Simulation summary

According to r2SCAN-L, Ba3Fe2SnO9 (P4/mmm) has a density of states N(E) averaged over approximately E<sub>F</sub> ± 0.4 eV of 0.171 states/eV per atom, a spin polarization near the Fermi level of 7.80 % and a largest atomic spin magnetic moment of 3.189 μ_B.
At the MS-PBEl level, monoclinic Ba<sub>4</sub>Ga<sub>2</sub>O (P2<sub>1</sub>/m) shows a density of states N(E) averaged over approximately E<sub>F</sub> ± 0.4 eV of 0.740 states/eV per atom.